Computed values

Compound & Space group & System & experiment & Theory & Remark & Formation energy per atom [eV atom⁻¹] \\
\hline
Fe2 Mn1 & No. 71 & - & - & r²SCAN & not the ground state; doubtful & 0.14 \\
Mo2Se3Te & P-1 & P-1 order with 46% unlike pairs & - & HSE06+D3(BJ) & doubtful: it includes the strain energy of another functional's geometry & -0.49 \\
Al1 C1 Li1 & No. 194 & - & - & PET-OMAD-S (machine-learned potential) & - & 0.08 \\
Nb1 Se6 Te2 Ti3 & No. 156 & - & - & rev-vdW-DF2 & - & -0.88 \\
Bi2 Ge2 O7 & No. 227 & - & - & MACE-MPA-0 (machine-learned potential) & - & -1.61 \\
Cu1 Nb1 Ni1 & No. 28 & - & - & LDA & doubtful: it includes the strain energy of another functional's geometry & -0.04 \\
Cr1 O3 Si1 & No. 51 & - & - & r2SCAN+rVV10 & not the ground state & -2.56 \\
Al1 Bi1 O3 & No. 164 & - & - & GGA-PBEsol & - & -1.74 \\
Ca3 O6 S1 & No. 148 & - & - & MACE-MPA-0 (machine-learned potential) & - & -2.36 \\
Ba4 Se10 Zr3 & No. 139 & - & - & r²SCAN & - & -1.95 \\
MgAu2SnSe4 & I-4 & - & - & PET-MAD-S 1.6 (machine-learned potential) & - & -0.43 \\
Hf1 Ir1 Mn1 Rh1 & No. 216 & - & - & SOGGA11 & - & -0.68 \\
Ge3 Ni2 Rh1 Sc3 & No. 38 & - & - & GGA-PBEsol & - & -0.90 \\
HfPdAu6 & C2/m & C2/m order with 83% unlike pairs & - & HSE & doubtful: it includes the strain energy of another functional's geometry & -0.26 \\
Zr8Ru3Zn & P4/mmm & - & - & optB86b-vdW & doubtful: it includes the strain energy of another functional's geometry & -0.36 \\
Al2 Co4 Mg1 Mn1 & No. 47 & - & - & r²SCAN & doubtful & -0.22 \\
Hf1 N2 Nb2 V1 & No. 38 & - & - & GGA-PBEsol & - & -1.03 \\
Ba2LaBiO6 & R-3 & - & - & r²SCAN & - & -2.65 \\
Ag3 Nb1 S3 Te1 & No. 160 & - & - & r²SCAN & - & -0.52 \\
Ba1 Ge3 S4 & No. 65 & - & - & PET-OMat-S (machine-learned potential) & - & -0.56 \\
Ag4 In1 Sb1 Sn2 & No. 25 & - & - & SCAN+rVV10 & doubtful: it includes the strain energy of another functional's geometry & 0.09 \\
Mg1 S4 Ta2 & No. 44 & - & - & SevenNet-0 (machine-learned potential) & - & -1.17 \\
As4 In8 N3 P1 & No. 156 & - & - & HSE & doubtful: it includes the strain energy of another functional's geometry & 0.02 \\
Cd5S2Te3 & R-3m & - & - & SOGGA & doubtful: it includes the strain energy of another functional's geometry & -0.30 \\
Sc2O3 & R-3c & - & Sc2O3 (C-type (bcc), Ia-3): formation enthalpy -3.957 eV/atom (298.15 K) & SevenNet-0 (machine-learned potential) & - & -3.57 \\
Si5GeP8 & Cc & - & - & LDA & doubtful: it includes the strain energy of another functional's geometry & 0.02 \\
Ag5 Al1 Co1 & No. 107 & - & - & GAM & doubtful: it includes the strain energy of another functional's geometry & 0.24 \\
Bi1 Pd6 Sc1 & No. 123 & - & - & SevenNet-l3i5 (machine-learned potential) & - & -0.54 \\
Pd3 V2 & No. 139 & - & - & RPA@r2SCAN & - & -0.27 \\
Al1 Gd2 Ge1 Ni8 & No. 71 & - & - & GGA-PBEsol & - & -0.52 \\
CoNi3Ag4 & R3m & - & - & PET-OMat-S (machine-learned potential) & - & 0.28 \\
H4NI & P4/nmm & - & H4NI (Fm-3m): formation enthalpy -201.4 kJ/mol, or -0.3479 eV/atom (298 K) & r2SCAN+D3(BJ) & - & -0.57 \\